Simulation summary

rhombohedral ZnMgAsBr (No. 160) was studied in PBEsol, where its density equals 3.743 g/cm³, its mean distance to the nearest neighbour equals 2.478 Å, its lattice constant a equals 4.357 Å, its lattice constant c equals 19.79 Å and its mean distance from the Mg site to its 3 nearest neighbours equals 2.534 Å. Within PBEsol, orthorhombic AlInP₂ (No. 26) is found to have a density of 3.720 g/cm³, a mean distance to the nearest neighbour of 2.408 Å, a lattice constant a of 3.995 Å, a lattice constant b of 6.925 Å, a lattice constant c of 6.575 Å and a mean distance from the P site to its 4 nearest neighbours of 2.456 Å.